DFT results

GeSi3 (C2), -4.5% biaxial strain in the (001) plane by Tersoff (force field) → volume 20.7 Å³/atom
1T-hafnium diselenide by PBE+D3(BJ) → formation energy -1.34 eV/atom
Cr2MoCN2 (Amm2), at 2 GPa by r2SCAN meta-GGA → density of states at the Fermi level 0.560 states/eV per atom
Ge2Sb2Se2Te3 (Cm, #8) by PET-OMat-S (machine-learned potential) → formation energy -0.12 eV/atom
titanium nickel silicide Ti3NiSi4 (Pmm2, #25), at 4 gigapascals by r2SCAN meta-GGA → density of states within about 0.2 eV of the Fermi level 0.511 states/eV per atom
GeSb2S4 (R-3m, #166), same cell size and shape as GeSb2Se4 by DFT-LDA (remark: doubtful) → density of states within about 0.2 eV of the Fermi level 0.452 states/eV per atom
LiSbOSe (R3m, #160) by WC → volume 17.4 Å³/atom
Ge2BiSbTe5 (P1, #1) by DFT (PBEsol) → volume 30.4 Å³/atom